First-principles data

transformation of CH3C(O)OOH plus GeH(GeH3)2(SiH3) into CH3COOH plus GeH(GeH3)(SiH3)(OGeH3) under aqueous conditions, un-ionized molecules at 1 M in pure water, without explicit solvation / DLPNO-CCSD(T)/CBS//B3LYP-D4 plus ωB97M-V/SMD solvation (remark: checked against only a few measurements) / ΔG_rxn at 25 °C: -338.4 kJ/mol
In-Ga-O in the amorphous phase (In:Ga at. ratio 1:1), O atom (bonded to 2 In and 1 Ga; 2.80 Å from the defect) at an O vacancy (charge 0; the missing O was bonded to 3 Ga; nearest metals Ga at 1.5 Å, Ga at 1.7 Å, Ga at 2.5 Å, In at 3.0 Å and Ga at 3.3 Å) / LAK on r2SCAN geometries (remark: such values missed their lab check; a learned potential made the glass; the sign means little, as η is near 1) / ¹⁷O C_Q: -3.73 MHz
Pt(111) (clean surface), reaction SiMe2(NMe2)2 → C6H17N2Si* + H* (by C-H scission; SiMe2(NMe2)2 = bis(dimethylamino)dimethylsilane), at a gas pressure of 10 Pa, in a 1.07 nm² simulation cell / transition-state theory on r2SCAN+rVV10 (remark: this method missed its lab check on sticking probabilities; its electronic state is in doubt) / Arrhenius activation energy E_a with the adsorbed state as initial state, T = 250 °C: 0.49 eV / log10 of the attempt frequency for reaction from the adsorbed state in s⁻¹ at 250 °C: 12.4 / common logarithm of the forward reaction rate coefficient (per second, from the adsorbed state) at 250 °C: 7.7 / log10(k_−1/s⁻¹) for the reverse step at 250 °C: 3.8 / lg of the reactive collision probability at the surface at 250 °C: 0.0
first intermediate in the aqueous cleavage of the Si-Ge bond of Si(SiH3)2(OH)-GeH3 (a cluster model of SiGe) by F⁻, 3 further explicit waters, etchant at 1 mol/L, associative path; at this point: adduct / B3LYP-D4/C-PCM / length of the Si–Ge bond to the leaving group: 2.569 angstrom / new Si–F bond length: 1.801 angstrom / angle between the newly bound group and the leaving group at the reaction center: 174 °
the (212) twin boundary in C11b MoSi2 / PBEsol + Landauer transport (remark: the same calculation in r2SCAN missed its lab check on pure metals' clean boundaries; sensitive to the cell, as the crystal has few channels) / resistance–area product (RA): 11.2 fΩ m² / R̄: 60.6 % / specific Landauer conductance (per unit area): 0.05402 ×10¹⁵ S/m²
amorphous multicomponent oxide with In, Ga and Zn cations in a mole ratio of 1:3:6, Zn atom (bonded to 4 O; 3.55 Å from the defect) at an O vacancy holding one H (charge +1; as H on metal; the missing O was bonded to 1 In, 1 Ga and 1 Zn; nearest metals Ga at 2.0 Å, Zn at 2.3 Å, In at 2.7 Å, Zn at 3.3 Å and Zn at 3.5 Å) / LAK on r2SCAN geometries (remark: such values missed their lab check; a learned potential made the glass; includes a lasting rearrangement of the glass) / C_Q (e²qQ/h) of ⁶⁷Zn: -14.7 MHz
the gas-phase dissociation Se(NH2)(OiPr)⁻ → Se(NH2) + OiPr⁻ / ωB97M-V//ωB97X-D3(BJ) (remark: not checked against measurements) / fragmentation energy at 0 K: 0.82 eV
aqueous conversion of [Cu(H3SiO4)(H2O)] (linear, singlet, ligand bound by 1 O, protonated at O ×3) to [Cu(H3SiO4)(H2O)2] (T-shaped, singlet, ligand bound by 1 OH, protonated at O ×2 and coordinated O), balanced by liquid water; ligand, in any protonation state: silicate / r2SCAN-D4/SMD//B3LYP-D4 with no outer waters (remark: not checked against measurements) / standard ΔG at 25 °C: 31.2 kJ/mol